First-principles data

## rhombohedral Co4Rh3 (R-3m)
PBEsol results
net magnetic moment μ: 1.15 μB/atom

## TaMn2S6 (C2/m), sheet, 2 layers
v2-sregTM results
remark: doubtful: the k-mesh, or the interpolation on it, may be too coarse
net magnetic moment μ: 0.58 μB/atom

## Hf2WTiO8 (Imm2), (100) surface, 10.0 Å film
BLYP results
net magnetic moment μ: 0.14 μB/atom

## ScTi3Co16Au4 (P-43m)
r2SCAN results
remark: doubtful
net magnetic moment μ: 0.96 μB/atom

## MnNi2, (001) film, about 11 Å thick ({100} on the underlying cubic axes), with Pd for the outermost Mn
BEEF-vdW results
net magnetic moment μ: 0.97 μB/atom

## hexagonal Fe6GaGe (P-6m2)
MS-PBEl results
net magnetic moment μ: 1.64 μB/atom

## LiYbO2, (001) film, about 7 Å thick, with Fe for the outermost Yb
PBEsol results
remark: doubtful
net magnetic moment μ: 0.74 μB/atom

## Mn4Rh3AuSb4 (P-43m)
LDA results
net magnetic moment μ: 1.18 μB/atom

## trigonal Mn2NiO8 (P-3)
HISS results
net magnetic moment μ: 0.18 μB/atom

## monoclinic Se4Ta2Ti (C2/m)
BEEF-vdW results
net magnetic moment μ: 0.19 μB/atom

## Ni5Ge (Cmme), (110) surface, 6.0 Å film
HSE06 results
net magnetic moment μ: 0.66 μB/atom

## tetragonal Co3Fe5NiPt (P4mm), (110) surface plane, 7.7 Å slab
r2SCAN results
net magnetic moment μ: 2.18 μB/atom